Task: estimate the r²SCAN result for a neutral vacancy on the Ru sublattice in hexagonal Ce3Ru4Al12 in P63/mmc, hexagonal (site 2a at 0 0 0, Ru-rich).
Answer: formation energy 2.70 eV

Q: What does r²SCAN give for a neutral Y vacancy in delafossite YCuO2 in R-3m (Y-rich)?
A: The formation energy is 11.22 eV.